Simulation summary

half-Heusler NiMnSb (1 1 0) surface [F-43m], 6.3 Å film by PBE => magnetic moment 1.34 μB/atom
ordered WSe₁.₅S₀.₅ [Cm], 2D slab, 2 layers by HSE06@PBE => electron affinity 3.36 eV
Al2NP [P3m1], (11-20) surface, 5.2 Å film by HSE06 => computed smallest direct gap 2.490 eV
Ag1 Al2 Cu1 (11-20) surface [R3m], 7.2 Å film by vdW-DF (remark: doubtful: it includes the strain energy of another functional's geometry) => surface energy 0.92 J/m2
tin diselenide, 2D slab by HSEsol => ionization potential 6.54 eV
Co1 Ga1, (110)-oriented film, about 12 Å thick, with Al for the outermost Ga by revPBE => density of states within about 0.2 eV of the Fermi level 0.611 states/eV per atom
tungsten diarsenide (1 0 0) surface [C2/m], 4.0 Å film by PBEsol => work function 4.57 eV
arsenic triiodide [P-31m], 2D slab, 4 layers by PBE+D3(BJ) => ionization potential 6.02 eV
polar orthorhombic zirconia by RPBE (remark: doubtful: it includes the strain energy of another functional's geometry) => formation energy -3.21 eV/atom [measured: ZrO2 (phase not stated): formation enthalpy -1101 kJ/mol (298 K)]
Nb1 Ru3 Ta2 (1 1 0) surface [P4/mmm], 8.7 Å film by SevenNet-l3i5 (machine-learned potential) => surface energy 1.81 J/m2
AgCuSn [I4/mmm], (100) surface, 8.2 Å film by LDA => density of states within about 0.2 eV of the Fermi level 0.356 states/eV per atom
palladium [Fm-3m] by LDA => Drude plasma energy (mean over directions) 7.005 eV, resistivity times mean free path, ρλ (mean over directions) 4.339 10⁻¹⁶ Ω m² [measured: plasma energy 5.5 eV]
tungsten ditelluride [R3m], 2D slab, 4 layers by rVV10 (remark: doubtful) => electron affinity 4.01 eV
Ga6 N5 P1 [Cm], carbon substitutional on nitrogen (site 2 of 5), 10% C by r2SCAN => lattice constant a 17.42 Å, lattice constant b 3.221 Å, lattice constant c 5.423 Å, mean distance from the doped site to its 4 nearest neighbours 1.935 Å, change in volume per atom 0.337 %
Mn1 Ni1 O4 Ti1 [Imma] by PBEsol (remark: not the ground state) => mean distance from Mn to its 6 nearest neighbours 2.095 Å
FeCoNi2 [Pmm2], (110) surface, 4.1 Å film by r2SCAN (remark: doubtful: it includes the strain energy of another functional's geometry) => surface energy 2.09 J/m2